Task: estimate the r2SCAN result for Gd-doped layered hexagonal GaN (50% of cation sites, layers held flat) (fully relaxed, single Ga24Gd24N48 SQS) (remark: the same calculation in HSE06 missed its lab check; 4f levels left out).
Answer: theoretical band gap (counting any defect levels) 1.41 eV

Q: What does HSE06 on r2SCAN+rVV10 geometries give for polar orthorhombic (Pca21) HfO2 with Mg on 3.12% of the cation sites and compensating vacancies on 1.56% of the O sites ((111) film at +1% biaxial strain, one quasi-random Hf31MgO63 cell, uniform polarization reversal with oxygen crossing the cation planes, through Pbcm)?
A: The theoretical band gap (at the transition state) is 5.10 eV.

Task: estimate the r2SCAN+rVV10 result for wurtzite GaN with Sc on 16.7% of the cation sites (stress-free, one quasi-random Ga40Sc8N48 cell) (remark: the same calculation in HSE06 missed its lab check).
Answer: theoretical band gap (counting any defect levels) 2.71 eV

Q: What does LDA give for magnesium- and titanium-codoped wurtzite AlN, with 16.7% and 16.7% of cation sites occupied, respectively ((0001)-oriented film at +3% biaxial strain, single Al32Mg8Ti8N48 special quasirandom structure) (remark: the same calculation in HSE06 missed its lab check)?
A: The theoretical band gap (counting any defect levels) is 1.42 eV.